Simulation summary

Formula; Space group; System; Functional; Remark; Result
Ca2La2Pd2CuAg; Cm; -; r2SCAN; -; computed band-gap energy 0.00 eV
PdAl₄Si; R-3m, #166; -; vdW-DF-cx; doubtful: it includes the strain energy of another functional's geometry; E_form -0.29 eV per atom
Cs₂OsO₂Cl₄(100) slab; I4/mmm, #139; 10.8 Å film; r2SCAN; -; VBM depth below vacuum 6.04 eV
LaY₃S₆(010) slab; P2₁/m, #11; 4.0 Å film; SG4; -; VBM depth below vacuum 6.06 eV
D022 titanium trialuminide; I4/mmm, #139; antimony-on-aluminum substitution (Sb(Al)) (site 1 of 2), 1 in 27; HSE06; -; ΔE_sub 0.50 eV
Sc₃ZrO₆; P2₁/m, #11; neutral vacant oxygen site (Va(O)) (site 4 of 6), 40-atom cell; r2SCAN; -; density of states within about 0.4 eV of the Fermi energy 0.104 states/eV per atom
LiAlP₂S₆; C2/c, #15; -; HSE06+D3; -; computed band-gap energy 3.77 eV
NaSe; P63/mmc; (11-20) surface, 7.0 Å film; HISS; -; computed smallest valence-to-conduction band gap at the same k-point 2.064 eV